Simulation summary

clean Cu(111), C atom (bonded to H, N and 2 C; one of 2 alike) of intact adsorbed (di-sec-butylamino)silane, surface concentration Γ = 1.14 nm⁻² by r²SCAN ΔSCF on r²SCAN+rVV10 geometries (remark: not checked against measurements) => initial-state part of the C 1s shift (relative to C bonded to H, N and 2 C in gaseous SiH3(NsBu2), after adding the adsorbate-free surface's work function) 1.18 eV
(111) surface of iridium with 25% of its fcc hollows occupied by oxygen in a 2×2 superstructure, C atom (bonded to 3 H and C; one of 2 alike) of intact adsorbed iPrOH, surface concentration Γ = 0.98 nm⁻² by r²SCAN ΔSCF on r²SCAN+rVV10 geometries (remark: not checked against measurements) => initial-state part of the C 1s shift (relative to C bonded to 3 H and C in gaseous iPrOH, a mean over 2 such atoms, after adding the adsorbate-free surface's work function) 1.28 eV
sapphire (Al2O3), Si substituting for Al paired with C substituting for O, charge -3, atom: C with 1 Si at 1.70 Å and 3 Al at 1.88 to 1.96 Å, part of the defect by r²SCAN ΔSCF (remark: such values missed their lab check) => initial-state contribution to the C 1s core-level shift relative to substitutional C on the Al site in charge state +1 -12.95 eV
hydroxylated anatase TiO2(001) at a terminal OH coverage of 4.7 nm⁻², C atom (in C2H3O2; bonded to 2 O and C) of the adsorbed product of the step OH* + AcOH → OAc* + H2O, surface concentration Γ = 0.78 nm⁻² by r²SCAN ΔSCF on r²SCAN+rVV10 geometries (remark: not checked against measurements; the real surface's full reconstruction is left out; the product may have lower forms) => C 1s chemical shift in the initial-state approximation, referenced to carbon bonded to 2 O and one C in the free AcOH molecule 1.00 eV